harmonic transition-state theory on RPBE//rev-vdW-DF2 predicts that the surface reaction N2(ad) → 2 N(ad) on Ru(0001) with coadsorbed NH (9.8 nm⁻²) (cell cross-section 1.02 nm^2) (remark: the barrier may be too high, as the path starts above the reactants' lowest state; the layer rearranges into a higher form than its reference, and a lower one may exist) has a log₁₀(k_−1/s⁻¹), reverse step, per site with θ = 1 for each reacting adsorbate, T = 300 °C of -3.2 and a log10(reaction probability per collision from the gas) at 300 °C, site blocking by the layer ignored of -30.5.

harmonic transition-state theory on r2SCAN+rVV10//rev-vdW-DF2 gives the elementary step Mo(CH3)Cl3* + * → MoCl3* + CH3* on Mo(110) (remark: the same calculation in rev-vdW-DF2 missed its lab check on barriers; further bonds break past the saddle) a log₁₀(k_−1/s⁻¹), reverse step, per site with θ = 1 for each reacting adsorbate, T = 300 °C of 13.1.